| Crystal | Space group | Case | Functional | Remark | Result | measured |
|---|---|---|---|---|---|---|
| CrB-type NiB | - | - | r2SCAN | - | mass density 7.31 g/cm³; decomposition energy (negative if stable) 2 meV per atom; cohesive energy E$_{c}$ 5.67 eV per atom; Fermi-level density of states 0.26 per eV per atom | density 7.13 g/cm³ (CrB type) |
| Al1 Be1 Ga3 Mg1 Mn2 Mo3 O16 | P3m1 | - | HSE06 | - | calculated bandgap energy 2.35 eV | - |
| cubic YOF | F-43m | element: F | PBEsol | with PBEsol standing in | average ¹⁹F absolute shielding σ$_{iso}$ 177 ppm | - |
| Se1 Sn3 Te2 | Cmc2$_{1}$ | - | r²SCAN+rVV10 | - | E$_{f}$ -0.33 eV per atom | - |
| Se8S | C2 | - | perturbation theory (r²SCAN) | - | ε$_{∞}$ used in AMSET 9.9 | - |
| Ti2Mo9Tc | P-3m1 | spin-orbit: if heavy | r2SCAN | - | r2SCAN resistivity of a square wire of width 8 nm at 300 K, including any spin-orbit correction 17.3 uOhm cm | - |
| Nb1 O5 Pa1 | Pbcm | - | r2SCAN | - | incompressibility 169 GPa | - |
| Mg4 O9 V2 | P$\bar{3}$c1 | - | r2SCAN | - | r2SCAN-BTE κ$_{l}$ ∥ a at 300 K 4.57 W/m·K; lattice thermal cond. κ$_{latt}$ ∥ b (T = 300 K, r2SCAN, Boltzmann eq.) 4.57 W/m·K; c-axis lattice thermal conductivity at 300 K from the Boltzmann transport equation with r2SCAN 5.12 W/m·K; r2SCAN BTE mean free path Λ$_{50}$ at 50% thermal conductivity accumulation at 300 K 21.7 nm; direction-averaged phonon thermal conductivity of the isotopically pure crystal at 300 K from the Boltzmann transport equation with r2SCAN 4.81 W/m·K; four-phonon scattering fraction for heat-carrying modes at 300 K from the Boltzmann transport equation with r2SCAN 14.9 % | - |